First-principles data

Crystal	Symmetry	Case	Functional	Remark	Result
rhombohedral Hf₂V₃Pt	R3̄m	+1.5% [0001] uniaxial strain	PET-OMAD-S (machine-learned potential)	-	lowest optical-branch frequency at the BZ center (negative for an imaginary mode) 105.0 cm⁻¹
tetragonal RuPtCuAl₃	I4/mmm	-	LDA	doubtful: it includes the strain energy of another functional's geometry	mixing enthalpy with respect to P4/mmm Ru₂CuAl₃ and P4/mmm Pt₂CuAl₃ -42.05 meV per atom